DFT results

At the r2SCAN level, a Si_3≡C• defect near the interface of SiO2 on the polar faces of 4H-SiC (0.8 Å into the 4H-SiC from interface 2, the C face, (000-1), of 4H-SiC against SiO2, total charge +1, reaction: among the atoms of C-H + H on an anion, a step that breaks O-H and forms C-H) (remark: one path at one site in one model; the reactants have a lower arrangement; the same calculation in HSE06 missed its lab check) shows a ΔE_rxn of 0.94 eV.
According to LC-ωPBE, a Si dangling bond backed by two Si and one Ge near the SiO2/Si0.5Ge0.5(001) interface, with the Si0.5Ge0.5 strained to Si (0.8 Å into the Si0.5Ge0.5 from interface 2, total charge 0, reaction: Si• + HCl → Si-Cl + H) (remark: one path at one site in one model; the released atom ends up bonded, not free; not checked against measurements) has a ΔE_rxn of -0.94 eV.
At the r2SCAN+rVV10 level, an O vacancy adjacent to the Si(001)/SiO2 interface in model 3 (0.9 Å into the Si from interface 1, total charge 0, reaction: among the atoms of Si-Si + NH3, a step that breaks N-H and forms Si-H) (remark: one path at one site in one model; not checked against measurements) shows a ΔE_rxn of -0.36 eV.
According to HSE06, an O vacancy near the interface of Al2O3 on GaN(0001) (1.7 Å into the amorphous Al2O3 from interface 2, the N face, (000-1), of GaN against Al2O3, total charge +1, reaction: H in the O vacancy → the vacancy + H on a nearby anion) (remark: one path at one site in one model; an end point may not be fully relaxed; the path dips below its end; not checked against measurements) has a ΔE_rxn of 2.63 eV.
At the RPBE level, an O vacancy near the interface of amorphous HfO2 on one-layer WS2 (3.2 Å into the amorphous HfO2 from interface 1, total charge 0, reaction: among the atoms of the O vacancy + H2, a step that breaks Hf-H and forms Hf-H) (remark: one path at one site in one model; the start was held apart, and is no minimum; not checked against measurements) shows a ΔE_rxn of -1.23 eV.
According to HSE06, an N dangling bond (backed by two Si) near the interface of Si3N4 on the polar faces of Al0.25Ga0.75N (2.4 Å into the amorphous Si3N4 from interface 2, the N face, (000-1), of Al0.25Ga0.75N against Si3N4, total charge 0, reaction: N-H + H′2 → N-H′ + HH′) (remark: one path at one site in one model; an end point may not be fully relaxed; the path dips below its end; not checked against measurements) has a ΔE_rxn of 0.00 eV.
At the RPBE level, a Ga dangling bond back-bonded to three N atoms near the interface of SiO2 on the polar faces of Al0.25Ga0.75N (0.6 Å into the Al0.25Ga0.75N from interface 1, the metal face, (0001), of Al0.25Ga0.75N against SiO2, total charge 0, reaction: among the atoms of Ga• + H2O, a step that breaks Ga-O and O-H and forms Al-O, Ga-H, Ga-O and Ga-O) (remark: one path at one site in one model; may include a change elsewhere in the stack; the reactants have a lower arrangement; the products have a lower arrangement; not checked against measurements) shows a ΔE_rxn of 1.43 eV.
At the r2SCAN level, a Si dangling bond back-bonded to three O atoms near the interface of SiO2 on Si0.75Ge0.25(110) strained to Si (4.3 Å into the amorphous SiO2 from interface 2, total charge 0, reaction: Si• + HCl → Si-Cl + H) (remark: one path at one site in one model; an end point may not be fully relaxed; not checked against measurements) shows a ΔE_rxn of -0.83 eV.
At the HSE06 level, a Si dangling bond (backed by three Si) near the interface of HfO2 on Si(001) (0.6 Å into the Si from interface 1, the upper (001) face of Si against HfO2, total charge 0, reaction: Si-H + H′2 → Si-H′ + HH′) (remark: one path at one site in one model; an end point may not be fully relaxed; this method missed its lab check) shows a ΔE_rxn of 0.09 eV.
At the HISS level, an As dangling bond on an As–As pair whose other back-bonds go to two Ga, near the Al2O3/As-terminated GaAs(001) interface (1.6 Å into the GaAs from interface 2, the lower As-terminated (001) face of GaAs against Al2O3, total charge 0, reaction: As-H + H′2 → As-H′ + HH′) (remark: one path at one site in one model; an end point may not be fully relaxed; the path dips below its start; the path dips below its end; not checked against measurements) shows a ΔE_rxn of 0.00 eV.
At the HISS level, a Ge dangling bond (backed by two Ge and one O) near the interface of HfO2 on Ge(001) (0.4 Å into the Ge from interface 2, the lower (001) face of Ge against HfO2, total charge 0, reaction: Ge-H + H′2 → Ge-H′ + HH′) (remark: one path at one site in one model; an end point may not be fully relaxed; the path dips below its start; not checked against measurements) shows a ΔE_rxn of 0.00 eV.
According to HISS, an O vacancy near the interface of monoclinic HfO2(001) on amorphous SiO2 (2.2 Å into the amorphous SiO2 from interface 1, total charge 0, reaction: among the atoms of Si-Si + HCl, a step that breaks Si-Si and Cl-H and forms Hf-Cl, Hf-O, Si-Cl, Si-O and Si-H) (remark: one path at one site in one model; not checked against measurements) has a ΔE_rxn of -2.50 eV.
According to HSE06, a regular Ge-Ge bond near the nitrogen-incorporated GeO2/Ge(001) interface (1.1 Å into the Ge from interface 2, total charge 0, reaction: among the atoms of Ge-Ge + NH3, a step that breaks Ge-N, Ge-Ge and N-H and forms Ge-H, Ge-H, Ge-O and Ge-N) (remark: one path at one site in one model; an end point may not be fully relaxed; the path dips below its start; not checked against measurements) has a ΔE_rxn of 0.92 eV.
At the r2SCAN+rVV10 level, an O vacancy near the interface of amorphous Al2O3 on ZnO(11-20) (2.3 Å into the ZnO from interface 1, total charge 0, reaction: the O vacancy + H2 → 2 H on its cations) (remark: one path at one site in one model; not checked against measurements) shows a ΔE_rxn of -1.12 eV.
According to r2SCAN, an As dangling bond, one As, one Ga and one In backbond, near the Al2O3/In0.5Ga0.5As(001) interface with As-terminated In0.5Ga0.5As (1.3 Å into the In0.5Ga0.5As from interface 1, the upper As-terminated (001) face of In0.5Ga0.5As against Al2O3, total charge -1, reaction: As-H + H in a bond of the channel → bare As + H2) (remark: one path at one site in one model; an end point may not be fully relaxed; may include a change elsewhere in the stack; the path dips below its start; the reactants have a lower arrangement; the products have a lower arrangement; not checked against measurements) has a ΔE_rxn of 0.07 eV.
According to LC-ωPBE, a Si dangling bond (backed by two Ge and one O) near the interface of HfO2/SiO2 on Si0.75Ge0.25(001) strained to Si (0.4 Å into the Si0.75Ge0.25 from interface 4, the lower (001) face of Si0.75Ge0.25 against SiO2, total charge 0, reaction: Si• + HF → Si-F + H) (remark: one path at one site in one model; the molecule starts bonded to another atom; the released atom ends up bonded, not free; an end point may not be fully relaxed; the path dips below its start; not checked against measurements) has a ΔE_rxn of -1.29 eV.